First-principles data

Within DFT (r2SCAN), the (010) surface of Hf6CoPd2 [Amm2] (20.6 Å film) is found to have a work function of 4.25 eV.
A (110) film of RuNi2Cu2Al5 (about 8 Å thick (on the ordered crystal's own axes), with Ti for the outermost Al) was studied in DFT (PBEsol), where its work function equals 4.28 eV.
Al2Pt3Nb(1 1 0) [P4/mmm] (8.0 Å thick) was studied in r2SCAN+SOC, where its work function equals 4.69 eV.
Within BEEF-vdW, Sc4AsS3(1 0 0) [I4/mmm] (13.1 Å thick) is found to have a work function of 3.34 eV.
AuBa3(11-20) [R-3m] (11.5 Å thick) was studied in DFT (PBEsol), where its work function equals 2.48 eV.
AuPtRh2Mg4(10-10) [R-3m] (6.4 Å thick) was studied in hybrid DFT (HSE06), where its work function equals 4.03 eV.
Within vdW-DF3-opt1, ZnNiHf2N(1 0 1) [P4/nmm] (13.0 Å thick) is found to have a work function of 4.41 eV.
Within DFT (PBEsol), ZnCs2Si(0 1 0) [Cmcm] (15.5 Å thick) is found to have a work function of 2.15 eV.
Within hybrid DFT (HSE06), a slab cut parallel to the (110) plane of Zn2AuLa3 (~8 Å thick) is found to have a work function of 3.10 eV.
IrZrBa(1 0 0) [P4/nmm] (9.3 Å thick) was studied in optB88-vdW, where its work function equals 2.82 eV.
triiron silicide(0001) [P6_3/mmc] (6.1 Å thick) was studied in DFT (r2SCAN) (remark: doubtful), where its work function equals 4.77 eV.
Mo3Ta(1 1 0) [Fm-3m] (8.9 Å thick) was studied in hybrid DFT (HSE06), where its work function equals 4.62 eV.
ZnRh3La2(10-10) [P6_3/mmc] (9.6 Å thick) was studied in DFT (r2SCAN), where its work function equals 2.80 eV.
Within hybrid DFT (HSE06), AlIrSc2(1 1 0) [P4/mmm] (7.0 Å thick) is found to have a work function of 4.07 eV.
The (11-20) surface of TiNb3C2P2 [P3m1] (8.1 Å film) was studied in hybrid DFT (HSE06), where its work function equals 4.02 eV.
Within DFT (PBEsol), ZnMgSr(11-20) [P-6m2] (9.6 Å thick) is found to have a work function of 3.11 eV.
Within HISS, the (010) surface of Pt4Pd3 [Immm] (3.9 Å film) is found to have a work function of 5.47 eV.
In experiments on Te (phase not stated), the work function is 4.95 eV (listed as electronic, not thermal, work function). Within DFT (r2SCAN), tellurium(0 0 1) [Pm-3m] (16.2 Å thick) is found to have a work function of 4.75 eV.
A slab cut parallel to the (10-10) plane of Cr2Ti (~8 Å thick) was studied in hybrid DFT (HSE06), where its work function equals 3.97 eV.
Cu2GeSe2Te(1 0 0) [Imm2] (6.1 Å thick) was studied in DFT (PBEsol), where its work function equals 5.18 eV.
Sc2Y2CSb2(1 0 0) [I4/mmm] (6.7 Å thick) was studied in DFT (r2SCAN), where its work function equals 3.35 eV.
Within BEEF-vdW, AuScBa(1 0 0) [P4/nmm] (14.5 Å thick) is found to have a work function of 2.75 eV.
Sn3PtIr2La3(10-10) [P-62m] (6.5 Å thick) was studied in HSE12s, where its work function equals 2.53 eV.
Within r2SCAN+D3(BJ)-ATM+SOC, AuPd2Zr2(0 0 1) [Cmcm] (4.9 Å thick) is found to have a work function of 3.95 eV.
Within DFT-LDA, MoTa2O6(0 0 1) [P4_2/mnm] (17.0 Å thick) is found to have a work function of 3.98 eV.
Within r2SCAN+SOC, ZnZrHfMg(1 1 0) [P4mm] (8.7 Å thick) is found to have a work function of 3.74 eV.
Within DFT (PBEsol), the (10-10) surface of Pd3In [P63/mmc] (9.8 Å film) is found to have a work function of 4.75 eV.
Within DFT (r2SCAN), a sheet of ReOF2 is found to have a work function of 7.20 eV.
PtV7(1 0 0) [I4/mmm] (8.4 Å thick) was studied in hybrid DFT (HSE06), where its work function equals 4.82 eV.
Nb4TaSe2S2(0 0 1) [C2/m] (6.9 Å thick) was studied in DFT (r2SCAN), where its work function equals 3.55 eV.
A (110) film of La5ScZn4 (about 8 Å thick, with Cu for the outermost Zn) was studied in DFT (r2SCAN), where its work function equals 2.81 eV.
Ni4Ti(1 1 0) [I4/m] (7.9 Å thick) was studied in MS1, where its work function equals 4.27 eV.